{"formula": "intermediate for Sc-O bond breaking in aqueous HCl etching of Sc2O3 (cluster model Sc(OH)2(H2O)-OSc(OH)2(H2O))", "case": "3 further explicit waters, etchant at 1 mol/L, its parts already together, a path on which the metal first binds the new group; at this point: with the bond whole and a new group other than water on the metal", "xc": "ωB97M-V/SMD//B3LYP-D4", "Sc-O Wiberg bond order (bond to the leaving group)": 0.47, "intrinsic atomic orbital charge on the central Sc [e]": 1.26, "intrinsic atomic orbital charge on the leaving O [e]": -0.84, "Sc-Cl Wiberg bond order (new bond)": 0.49}
{"formula": "the first transition state in the aqueous cleavage of the Sc-O bond of ScF2(H2O)-OSc(OH)2(H2O) (a cluster model of Sc2O3) by HF with H3O⁺", "case": "3 further explicit waters, etchant at 1 mol/L, its parts already together, a path on which the metal first binds the new group; at this point: Sc-F forms", "xc": "ωB97M-V/SMD//B3LYP-D4", "Sc-O Wiberg bond order (bond to the leaving group)": 0.51, "intrinsic atomic orbital charge on the central Sc [e]": 1.51, "intrinsic atomic orbital charge on the leaving O [e]": -0.82, "Sc-F Wiberg bond order (forming bond)": 0.07}
{"formula": "second transition state of Sc-O bond rupture in the wet etching of Sc2O3 by aqueous HF2⁻ (cluster model Sc(OH)F(H2O)-OSc(OH)2(H2O))", "case": "3 further explicit waters, etchant at 1 mol/L, a path on which the metal first binds the new group; at this point: Sc-F forms", "xc": "ωB97M-V/SMD//B3LYP-D4", "Sc-O Wiberg bond order (bond to the leaving group)": 0.41, "intrinsic atomic orbital charge on the central Sc [e]": 1.43, "intrinsic atomic orbital charge on the leaving O [e]": -0.85, "Sc-F Wiberg bond order (forming bond)": 0.07}